Simulation summary

## gaseous BMe(NH2)2
PBE0-D3(BJ) results
B-C bond length (central atom to ligand): 1.581 Å
B-N bond length (central atom to ligand): 1.416 Å
IAO charge on the central B: 0.40 e
q(B) of the central atom from Bader analysis: 2.17 e

## gaseous BMe2(NiPr2)
PBE0-D3(BJ) results
B-C bond length (central atom to ligand): 1.591 Å
B-N bond length (central atom to ligand): 1.407 Å
IAO charge on the central B: 0.30 e
q(B) of the central atom from Bader analysis: 2.05 e

## gaseous BMe2Br
PBE0-D3(BJ) results
B-C bond length (central atom to ligand): 1.555 Å
B-Br bond length (central atom to ligand): 1.935 Å
IAO charge on the central B: 0.30 e
q(B) of the central atom from Bader analysis: 1.93 e

## gaseous [BMe3]2
PBE0-D3(BJ) results
B-C bond length (central atom to ligand): 1.568 Å
IAO charge on the central B: 0.40 e
q(B) of the central atom from Bader analysis: 2.01 e
interatomic distance between the two central atoms: 3.673 Å

## the transition state of the gas-phase ligand exchange Pt(CH3)2(CO)2 + BH3 → PtH(CH3)(CO)2 + BH2CH3, singlet path
ωB97X-D3(BJ) results
bond-forming B···C distance: 2.15 Å
Mayer bond order of the incipient B···C bond: 0.36

## gaseous BMeI, name: iodo(methyl)boron
ωB97X-D3(BJ) results
B–C interatomic distance: 1.549 Å
B–I interatomic distance: 2.099 Å
bond angle ∠(C–B–I): 126 deg

## initial complex of Ir(CH$_2$CHCH$_2$)(CO)$_3$ with BH$_3$ on the gas-phase ligand-exchange pathway to IrH(CO)$_3$ + BH$_2$CH$_2$CHCH$_2$, S = 0
ωB97X-D3(BJ) results
distance between the B and C atoms that become bonded in the reaction: 3.45 Å
Mayer bond order for the boron–carbon bond established in the course of the reaction: 0.00

## gaseous BEt2
PBE0-D3(BJ) results
B-C bond length (central atom to ligand): 1.545 Å
IAO charge on the central B: 0.23 e
q(B) of the central atom from Bader analysis: 1.37 e

## gaseous BMe2(OSiH3)
PBE0-D3(BJ) results
B-C bond length (central atom to ligand): 1.568 Å
B-O bond length (central atom to ligand): 1.368 Å
IAO charge on the central B: 0.51 e
q(B) of the central atom from Bader analysis: 2.14 e

## gaseous BMeI2, name: diiodo(methyl)borane
ωB97X-D3(BJ) results
B–C interatomic distance: 1.554 Å
boron–iodine distance (centre to ligand): 2.113 Å
bond angle ∠(C–B–I): 121 deg
I–B–I angle: 118 deg

## gaseous B(vinyl)2⁺, singlet, cation of: divinylboron
ωB97X-D3(BJ) results
boron–carbon distance (centre to ligand): 1.467 Å
C–B–C angle: 177 deg

## ligand redistribution BBr$_3$(g) + Al(CH$_3$)$_3$(g) → BBr$_2$CH$_3$(g) + Al(CH$_3$)$_2$Br(g)
ωB97X-D3(BJ) results
length of the newly formed B–C bond in the first product: 1.55 Å
Mayer's bond order for the new boron-carbon bond in the first-listed product: 1.23
first product's Hirshfeld charge on boron: 0.14 e
length of the newly formed Al–Br bond in the second product: 2.27 Å
Mayer bond order (MBO) of the newly formed Al–Br bond in the second product: 1.12
net charge on Al in the second product from Hirshfeld population analysis: 0.55 e

## gaseous BMeF2⁺, doublet, cation of: difluoro(methyl)borane
ωB97X-D3(BJ) results
remark: a structure keeps a stray imaginary mode
B–C interatomic distance: 1.876 Å
boron–fluorine distance (centre to ligand): 1.272 Å
smallest C–B–F valence angle: 109 deg
largest C–B–F bond angle: 113 deg
F–B–F angle: 138 deg

## transition state of the gas-phase ligand exchange Pt(MeCp)(CH3)3 + BCl3 → Pt(MeCp)(CH3)2Cl + BCl2CH3, singlet-state reaction
ωB97X-D3(BJ) results
bond-forming B···C distance: 1.60 Å
Mayer bond order of the incipient B···C bond: 1.10

## B(CH$_3$)$_3$ + SiH$_2$Cl$_2$ → BCl(CH$_3$)$_2$ + SiH$_2$ClCH$_3$ TS (ligand exchange, gas phase), singlet-state reaction
ωB97X-D3(BJ) results
r(B–C) for the bond being broken: 1.72 Å
breaking-bond B-C MBO: 0.82
r(Si–Cl) for the bond being broken: 2.33 Å
breaking-bond Si-Cl MBO: 0.59
bond-forming B···Cl distance: 2.02 Å
Mayer bond order of the incipient B···Cl bond: 0.73

## gaseous BMe, name: methylboron
ωB97X-D3(BJ) results
B–C interatomic distance: 1.538 Å

## activated complex through which B(CH3)3 and AlCl3 exchange ligands in the gas phase to form BCl(CH3)2 and Al(CH3)Cl2, singlet path
ωB97X-D3(BJ) results
r(B–C) for the bond being broken: 2.36 Å
breaking-bond B-C MBO: 0.25
r(Al–Cl) for the bond being broken: 2.30 Å
breaking-bond Al-Cl MBO: 0.59
bond-forming B···Cl distance: 1.92 Å
Mayer bond order of the incipient B···Cl bond: 0.82

## gaseous BMe3(NMe3)
PBE0-D3(BJ) results
B-C bond length (central atom to ligand): 1.620 Å
B-N bond length (central atom to ligand): 1.724 Å
IAO charge on the central B: 0.17 e
q(B) of the central atom from Bader analysis: 1.95 e

## gaseous BMe(NMe3), name: methyl(trimethylamine)boron
ωB97X-D3(BJ) results
boron–carbon distance (centre to ligand): 1.592 Å
B–N interatomic distance: 1.707 Å
bond angle ∠(C–B–N): 106 deg